We ran r2SCAN+rVV10 on ScMn2In4 [I4/mmm] and found that its theoretical band gap is 0.00 eV.
We ran GAM on Pt2Re2Se5Te3 [P3m1] and found that its magnetic moment is 0.06 μB/atom.
When CaLu3Se4 [Cmmm] is calculated with PBEsol, the bulk modulus is 82 GPa.
When BaLa2O4 [Cmcm] is calculated with r2SCAN, the volume is 18.4 Å³/atom.
We ran PBEsol on UH2O4 [Cmce] and found that its static dielectric constant is 10.7.
We ran r2SCAN on ordered Sn0.2Si0.8 [I-4m2] (+2% biaxial (001) strain at constant perpendicular cell length) and found that its theoretical smallest direct gap is 0.394 eV.
When ZrCr2SiC4 [P3m1] is calculated with PBEsol, the density of states within about 0.2 eV of the Fermi level is 0.497 states/eV per atom.
We ran OFR2 on MoRu2Ni [P4/mmm] (+1.6% uniaxial strain along [100], other dimensions held) and found that its theoretical band gap is 0.00 eV.
When Fe2TeS6 [P4_2/mnm] is calculated with HSEsol, the theoretical band gap is 0.00 eV.
We ran SevenNet-l3i5 (machine-learned potential) on KIn3P2Te2 [P-4m2] (remark: doubtful: the cell is unstable against strain in DFT) and found that its shear modulus (Hill average) is 7.36 GPa, its Young's modulus (Hill average) is 20.46 GPa, its elastic constant C11 is 57.53 GPa, its elastic constant C12 is 13.24 GPa, its elastic constant C13 is 20.74 GPa and its elastic constant C33 is 54.05 GPa.
When Mo3Cr3Ge2 [R32] is calculated with r2SCAN, the formation energy is 0.01 eV/atom.
When PdCo2RhO6 [R3] (R3 ordered phase, 25% dissimilar pairs) is calculated with PBEsol, the lattice constant a is 4.941 Å, the lattice constant c is 13.55 Å, the density is 7.360 g/cm³ and the mean distance to the nearest neighbour is 1.917 Å.
When TeAsI [P2_1/m] is calculated with HSE06+D3, the theoretical smallest direct gap is 1.345 eV, the shear modulus (Hill average) is 7.83 GPa, the Young's modulus (Hill average) is 20.05 GPa, the energy relative to the P3m1 structure is -3.81 meV/atom and the Poisson's ratio (Hill average) is 0.281.
When ordered Al4.5Ga1.5N [P-3m1] is calculated with SevenNet-l3i5 (machine-learned potential), the elastic constant C44 is 17.82 GPa, the Poisson's ratio (Hill average) is 0.363, the longitudinal speed of sound in a polycrystal is 4.766 km/s, the transverse speed of sound in a polycrystal is 2.212 km/s and the elastic Debye temperature is 298.9 K.
We ran PBEsol on Y3Pd2Al7 [R-3m] (ε_[0001] = -1%, uniaxial) and found that its volume is 18.4 Å³/atom.
We ran MN15-L on Sn2C [Fm-3m] and found that its density of states within about 0.2 eV of the Fermi level is 0.296 states/eV per atom and its mean Fermi velocity is 6.996 10⁵ m/s.